First-principles data

Within HSE06, ZrTaMo2Ge2 (P4mm) is found to have a computed electronic band gap of 0.00 eV.
NaTlSe2 (R3m) was studied in LDA (remark: doubtful: the gap is so narrow that the bands may be crossed or inverted), where its computed electronic band gap equals 0.03 eV.
Within r²SCAN, Ba2Cu2HfSe3S2 (C2/m) is found to have a ρ of 6.102 g/cm³, an average nearest-neighbour interatomic distance of 2.549 angstrom, a unit-cell parameter a of 13.91 angstrom, a unit cell dimension b of 4.031 angstrom, a unit cell dimension c of 9.478 angstrom and a cell angle beta (conventional cell) of 115.5 degrees.
Within PBEsol, InAl2P2N (Imm2) is found to have a volume per atom of 18.2 Å3/atom.
Within r²SCAN, RbMgAuSe2 (P2/c) (with the lattice vectors of KMgAuSe2) is found to have an average nearest-neighbour interatomic distance of 2.652 angstrom and a mean distance d_avg of the 12 nearest atoms from the Rb site of 3.712 angstrom.
Within PET-OMat-S (machine-learned potential), MgTaPt2 (P4/mmm) is found to have a C44 of 104.5 GPa, a VRH Poisson's ratio of 0.277, an isotropic aggregate VP of 4.127 km/s, a speed of sound (shear waves, polycrystal) of 2.291 km/s and a Debye temperature ΘD from the average sound velocity of 300.4 K.
Within LDA, Sb4Te4SeS (P2/m) (remark: without LO-TO splitting) is found to have a top zone-centre optical mode of 184 cm⁻¹.
CsRbAuP (P21/m) was studied in PBEsol, where its bulk modulus B0 equals 20 GPa.
Within HSE12s, TiWVC3 (P3m1) ((10-10) biaxial strain, ε = +1%) is found to have a computed electronic band gap of 0.00 eV.
AcLuTe3 (Cmcm) was studied in HSE06 (remark: without LO-TO splitting), where its top zone-centre optical mode equals 161 cm⁻¹.
Mg2Zn2HfSnO8 (C2/m) was studied in HSE12, where its computed electronic band gap equals 4.93 eV.
Within HSE06, CaAsH (P21/m) is found to have a heat of formation of -0.76 eV per atom.
Within r²SCAN, Al2PBi (I-42d) is found to have a computed Eg (direct) of 1.196 eV.
Within r²SCAN, ZrTa2C (Cmmm) is found to have a volume per atom of 16.3 Å3/atom.
Within PBEsol, HfSi5C6 (R3) is found to have a softest optical mode frequency at q = 0 (negative if unstable) of 121.0 cm⁻¹, a one-third of the trace of the high-frequency dielectric tensor of 8.750, a static refractive index n(0) averaged over directions of 2.958 and an optical birefringence (extraordinary minus ordinary) of 0.094.
GaAl2As3 (I-4m2) was studied in PBEsol, where its softest optical mode frequency at q = 0 (negative if unstable) equals 76.84 cm⁻¹, its orientation-averaged phonon thermal conductivity at 300 K equals 35.49 W m-1 K-1, its lattice thermal conductivity perpendicular to the c axis at 300 K equals 39.33 W m-1 K-1 and its average lattice thermal conductivity of the isotopically pure crystal at 300 K equals 35.79 W m-1 K-1.
Cu2CdPbS2Se2 (Fmm2) was studied in LDA (remark: doubtful: it includes the strain energy of another functional's geometry), where its heat of formation equals -0.31 eV per atom.
CsRbThPbS4 (P2/m) was studied in PBEsol, where its effective mass of electrons equals 0.71 m_0.
Within PET-OMat-S (machine-learned potential), Pd2Fe7 (P-31m) is found to have a volume per atom of 12.8 Å3/atom.
Within PBEsol, In2AlNSb2 (P3m1) (under 4 GPa) is found to have an average DOS within approximately ±0.2 eV of the Fermi level of 0.226 states/eV per atom, an orientationally averaged unscreened plasma frequency of 2.440 eV, an in-plane Drude plasma frequency of 2.720 eV, a c-axis unscreened plasma energy of 1.752 eV, a ρ × λ (directional average) of 50.32 10⁻¹⁶ Ω m² and an ab-plane ρ × λ of 42.02 10⁻¹⁶ Ω m².
Within PBEsol, Au3TaSe4 (P-43m) is found to have a bulk modulus B0 of 35 GPa.
Within LDA, HfZrSn2S8 (I-4m2) is found to have a computed Eg (direct) of 0.903 eV.
Within PBEsol, MgSr2Al7 (P-4m2) is found to have a C44 of 41.60 GPa, a VRH Poisson's ratio of 0.213, an isotropic aggregate VP of 6.058 km/s, a speed of sound (shear waves, polycrystal) of 3.660 km/s and a Debye temperature ΘD from the average sound velocity of 427.7 K.
Within HSE06, Hf3Zn2In (P4/mmm) (remark: without LO-TO splitting) is found to have a top zone-centre optical mode of 181 cm⁻¹.
D022-Mn3Ga (I4/mmm) (ε_[001] = -1%, uniaxial) was studied in r²SCAN, where its softest optical mode frequency at q = 0 (negative if unstable) equals 184.3 cm⁻¹.
Ga5Sb3Te3 (Pmm2) was studied in PET-MAD-S 1.6 (machine-learned potential), where its softest optical mode frequency at q = 0 (negative if unstable) equals 35.55 cm⁻¹.
Within LDA, TiNbC2 (Pmm2) (with the lattice vectors of WNbC2) is found to have an average DOS within approximately ±0.2 eV of the Fermi level of 0.827 states/eV per atom and a Fermi-surface average of vF of 2.751 10⁵ m/s.
Within PET-MAD-S 1.6 (machine-learned potential), InAlS2 (C2/c) (with the lattice vectors of InAlSe2) (remark: without LO-TO splitting) is found to have a top zone-centre optical mode of 480 cm⁻¹.
Within HSE06+BSE, Cs2SCl6 (Fm-3m) is found to have a binding energy Eb of the lowest-energy direct exciton of 1.271 eV and a lowest bright exciton energy of 2.392 eV.
Within r2SCAN+rVV10, Ti2RuZn (P4/mmm) is found to have an average DOS within approximately ±0.2 eV of the Fermi level of 0.396 states/eV per atom and a Fermi-surface average of vF of 3.165 10⁵ m/s.
Within SevenNet-0 (machine-learned potential), CoPtW2P4 (P-3m1) (remark: doubtful: it relaxed to a cell whose proportions differ from the given one's by over 8%) is found to have a bulk modulus B0 of 178 GPa.
Within PBEsol, NbIrPb (F-43m) (remark: without LO-TO splitting) is found to have a top zone-centre optical mode of 182 cm⁻¹.